Simulation summary

Pt2Ge3 [P21/m] was studied in r2SCAN, where its CIE 1976 lightness equals 79, its redness (a*) equals 1, its colour coordinate b* equals 2 and its C* (CIELAB color) equals 2. Fe4RuTa5 [P4/mmm] was studied in r2SCAN, where its CIE 1976 lightness equals 78, its redness (a*) equals -1, its colour coordinate b* equals 1 and its C* (CIELAB color) equals 2. L10 MnPd [P4/mmm] was studied in r2SCAN, where its CIE 1976 lightness equals 85, its redness (a*) equals -5, its colour coordinate b* equals -1 and its C* (CIELAB color) equals 5. Within r2SCAN, Al3Mo2Zn9 [P-3m1] is found to have a CIE 1976 lightness of 71, a redness (a*) of 0.00, a colour coordinate b* of -8 and a C* (CIELAB color) of 8. Within r2SCAN, MoNiSi [Pnma] is found to have a CIE 1976 lightness of 78, a redness (a*) of -1, a colour coordinate b* of 4 and a C* (CIELAB color) of 4. Ba2O6YZr [Fm-3m] was studied in r2SCAN, where its CIE 1976 lightness equals 33, its redness (a*) equals 1, its colour coordinate b* equals -5 and its C* (CIELAB color) equals 5. Within r2SCAN, FeGaPtTi [F-43m] is found to have a CIE 1976 lightness of 75, a redness (a*) of -1, a colour coordinate b* of -5 and a C* (CIELAB color) of 6. Within r2SCAN, IrLa2Rh3Si4 [P-4m2] is found to have a CIE 1976 lightness of 73, a redness (a*) of 4, a colour coordinate b* of 2 and a C* (CIELAB color) of 5. Within r2SCAN, AuBa2GeIr [P4/nmm] is found to have a CIE 1976 lightness of 69, a redness (a*) of -2, a colour coordinate b* of 16 and a C* (CIELAB color) of 16. Within r2SCAN, Zr2CP [P63/mmc] is found to have a CIE 1976 lightness of 70, a redness (a*) of 2, a colour coordinate b* of -4 and a C* (CIELAB color) of 5. LaRhSi2 [P21/m] was studied in r2SCAN, where its CIE 1976 lightness equals 74, its redness (a*) equals -1, its colour coordinate b* equals 3 and its C* (CIELAB color) equals 4. Au2LiMg4Pd [R-3m] was studied in r2SCAN, where its CIE 1976 lightness equals 83, its redness (a*) equals 15, its colour coordinate b* equals 2 and its C* (CIELAB color) equals 15.